Within r2SCAN, the 193Ir Mössbauer spectrum of monoclinic Ir₂Ba₃Si₄ (space group C2/m) is found to have an electric quadrupole splitting at the iridium nucleus of -5.18 mm/s, an EFG Vzz (Ir) of -30.9 ×10²¹ V/m² and an EFG asymmetry (Ir) of 0.73.

Within r2SCAN, rhombohedral PtNa₆Ge₂ (space group R3̄m) is found to have an EFG Vzz (Pt) of -37.2 ×10²¹ V/m² and an EFG asymmetry (Pt) of 0.00.

Within HSE06 + spin-orbit coupling, electrons in orthorhombic BaCl₂·H₂O (space group Pnma) is found to have a Seebeck coefficient α for a doping density of 1e+18/cm³ at 600 K of -478 μV/K, a Seebeck coefficient α for a doping density of 1e+19/cm³ at 600 K of -284 μV/K, a Seebeck coefficient α for a doping density of 1e+20/cm³ at 600 K of -125 μV/K and a Seebeck coefficient α for a doping density of 1e+21/cm³ at 600 K of -48 μV/K.

Within HSE06, a missing selenium atom in wurtz-stannite HgCu₂SiSe₄ (Wyckoff site 4b, x = 0.23, y = 0.16, z = 0.36) is found to have a (0/+2) transition level above the valence band of 0.16 eV, a (0/+2) transition level below the conduction band of 0.89 eV, a (-1/0) acceptor level above the valence band of 0.99 eV and a (-1/0) acceptor level below the conduction band of 0.06 eV.

orthorhombic AuRh₅Hf₂ (space group Pbam) was studied in r2SCAN, where its EFG Vzz (Au) equals -7.94 ×10²¹ V/m², its EFG asymmetry (Au) equals 0.03, its absolute value of eQV_zz/h at the gold nucleus equals 105 MHz and its highest ν_NQR(Au) equals 52.5 MHz.

ScZrNi10 (space group Pmmm) was studied in r2SCAN + spin-orbit coupling, where its MCA constant equals 0.22 MJ/m³, its MAE equals 0.021 meV per magnetic atom, its anisotropy field equals 2.1 T, its magnetic hardness parameter equals 2.02 and its upper limit of the energy product equals 13 kJ/m³.

Within r2SCAN + spin-orbit coupling, tetragonal Cu₂LuGdO₂S₂ (space group P4mm) is found to have an orbital moment of Gd for c-axis magnetisation of 0.017 Bohr magnetons and a m_orb(Gd) for M ∥ a of 0.016 Bohr magnetons.

CsTi3Bi5 (space group P6/mmm) was studied in r2SCAN0, where its formation energy equals -0.40 eV atom⁻¹.

Cs3Ce3SnS8 (space group R-3m) was studied in r2SCAN+rVV10, where its mean atoms-in-molecules (AIM) charge on Cs equals 0.81 e, its mean atoms-in-molecules (AIM) charge on Ce equals 1.92 e, its mean atoms-in-molecules (AIM) charge on Sn equals 1.49 e and its mean atoms-in-molecules (AIM) charge on S equals -1.21 e.

orthorhombic AuIrB (space group Fddd) was studied in r2SCAN, where its absolute value of eQV_zz/h at the gold nucleus equals 267 MHz and its highest ν_NQR(Au) equals 141 MHz.

an orthorhombic ruthenium diphosphide (010)/benitoite-type BaTiSi₃O₉(112̄0) junction was studied in r2SCAN+rVV10, where its work of separation equals 0.76 J m-2 and its interface dipole potential step ΔV equals -0.13 eV.

Within GW (G0W0 from r2SCAN), cubic ZnAgF₃ (space group Pm3̄m) is found to have a computed smallest valence-to-conduction band separation at the same k-point of 6.48 eV, a QP renormalization factor Z_VBM of 0.79, a quasiparticle weight at the conduction band minimum of 0.86, a computed energy gap including spin-orbit interaction of 5.49 eV and a computed Eg^dir (with SOC) of 6.25 eV.

Sc2Co3Si (space group R-3m) was studied in r2SCAN + spin-orbit coupling, where its MCA constant equals 0.18 MJ/m³, its MAE equals 0.031 meV per magnetic atom, its anisotropy field equals 1.2 T, its magnetic hardness parameter equals 1.26 and its upper limit of the energy product equals 29 kJ/m³.

Ba2NiIr3O12 (space group C2/m) was studied in r2SCAN+U, where its total DOS at the Fermi energy calculated with SOC equals 0.32 per eV per atom.

Within DD-RSH-CAM, an antimony-on-aluminum antisite defect in tetragonal BiAl₂Sb (space group I4̄2d) is found to have a (+1/+2) double donor level above the valence band of 0.47 eV, a (+1/+2) double donor level below the conduction band of 0.88 eV, a (0/+1) donor level above the valence band of 0.72 eV, a (0/+1) donor level below the conduction band of 0.62 eV, a (-1/0) acceptor level above the valence band of 1.32 eV and a (-1/0) acceptor level below the conduction band of 0.03 eV.

Within r2SCAN, orthorhombic Pt₂MnCr (space group Pmmm) is found to have an EFG Vzz (Pt) of 7.37 ×10²¹ V/m² and an EFG asymmetry (Pt) of 0.07.

Within r2SCAN, Sr3Ni2O6 (space group I4/mmm) is found to have a maximum magnon velocity v_max of 19 km/s.

tetragonal PdNi₃ (space group I4/mmm) was studied in r2SCAN, where its elastic anisotropy index Aᵁ equals 0.58.

Within r2SCAN, TaN on GaN(10-10) is found to have a specific interface energy γi of 0.40 J m-2.

Ca2RhIrGe2 (space group Ibam) was studied in r2SCAN, where its EFG Vzz (Rh) equals -1.00 ×10²¹ V/m² and its EFG asymmetry (Rh) equals 0.46.

The 197Au Mössbauer spectrum of orthorhombic Hg₃Au₂Ca₂ (space group Cmmm) was studied in r2SCAN, where its electric quadrupole splitting at the gold nucleus equals 2.87 mm/s, its EFG Vzz (Au) equals 26.4 ×10²¹ V/m² and its EFG asymmetry (Au) equals 0.36.

tetragonal In₄Rh₅V (space group P4/mmm) was studied in r2SCAN + spin-orbit coupling, where its m_orb(V) for M ∥ a equals 0.007 Bohr magnetons and its V orbital magnetic moment (spin quantization axis along b) equals 0.005 Bohr magnetons.

hexagonal FeCa₃N₃ (space group P6₃/m) was studied in r2SCAN + spin-orbit coupling, where its MCA constant equals 0.21 MJ/m³ and its MAE equals 0.14 meV per magnetic atom.

Within r2SCAN + spin-orbit coupling, tetragonal RuMnSrGe₂ (space group I4̄m2) is found to have an orbital moment of Mn for c-axis magnetisation of 0.028 Bohr magnetons, an orbital moment of Ru for c-axis magnetisation of 0.031 Bohr magnetons, an orbital moment of Ge for c-axis magnetisation of 0.003 Bohr magnetons, a m_orb(Mn) for M ∥ a of 0.018 Bohr magnetons, a m_orb(Ru) for M ∥ a of 0.006 Bohr magnetons and a m_orb(Ge) for M ∥ a of 0.001 Bohr magnetons.

tetragonal Pt₂EuSi₂ (space group I4/mmm) was studied in r2SCAN, where its EFG Vzz (Pt) equals -4.42 ×10²¹ V/m² and its EFG asymmetry (Pt) equals 0.00.

Within r2SCAN with HSE06 band edges, Co on Zn's site in BaZnAsF (space group P4/nmm) (in the growth that favours it most) is found to have a formation energy (EF = Eg/2) of 0.40 eV.

Within r2SCAN+rVV10, Rb3Ce3USe8 (space group R-3m) is found to have a V/N of 34.6 Å³ per atom.

Within r2SCAN+U, triclinic W₂NiMgO₈ (space group P1) is found to have a Mg a-axis RMS displacement at 298 K of 0.074 Å, a u_rms(Mg) along b at 298 K of 0.071 Å, a square root of the c-axis mean-square displacement (MSD) of Mg at 298 K of 0.087 Å, a Ni a-axis RMS displacement at 298 K of 0.070 Å, a u_rms(Ni) along b at 298 K of 0.066 Å and a square root of the c-axis mean-square displacement (MSD) of Ni at 298 K of 0.074 Å.

hexagonal AuPdSr₂As₂ (space group P6̄m2) was studied in r2SCAN, where its EFG Vzz (Au) equals 39.3 ×10²¹ V/m² and its EFG asymmetry (Au) equals 0.00.

rhombohedral InS (space group R3m) was studied in r2SCAN + spin-orbit coupling, where its intrinsic a-axis conductivity per unit relaxation time (σa/τ) at T = 600 K equals 1.6e-05 ×10¹⁸ per Ω m s and its σcc/τ at zero doping and T = 600 K equals 3.5e-05 ×10¹⁸ per Ω m s.

The 197Au Mössbauer spectrum of AuZn2Sn4 (space group R-3m) was studied in r2SCAN, where its electric quadrupole splitting at the gold nucleus equals 0.04 mm/s, its EFG Vzz (Au) equals 0.41 ×10²¹ V/m² and its EFG asymmetry (Au) equals 0.00.

Within r2SCAN, Ca on Zr's site next to N on O's site in monoclinic ZrO2 (space group P21/c) (remark: the host may rearrange around Ca_Zr–N_O(0)) is found to have a (-3/0) transition level above the valence band of 1.69 eV.